Simulation summary

Compound, System, Method, Remark, Result
amorphous In-Ga-O with In:Ga = 2:1, "In atom (bonded to 5 O; 3.89 Å from the defect) at an O vacancy (charge +2; the missing O was bonded to 2 In and 1 Ga; nearest metals Ga at 2.0 Å, In at 2.2 Å, In at 2.6 Å, In at 3.0 Å and Ga at 3.4 Å)", DFT-r2SCAN, "such values missed their lab check, which had only other elements; a learned potential made the glass", C_Q (e²qQ/h) of ¹¹⁵In -148 MHz; EFG tensor asymmetry 0.54
"amorphous mixed oxide of indium, gallium and zinc in the atomic proportions 3:2:1", "In atom (bonded to 5 O at 2.08 to 2.27 Å), non-defective cell, melt-quench realization 5", LAK on r2SCAN geometries, "such values missed their lab check, which had only other elements; a learned potential made the glass", C_Q (e²qQ/h) of ¹¹⁵In 283 MHz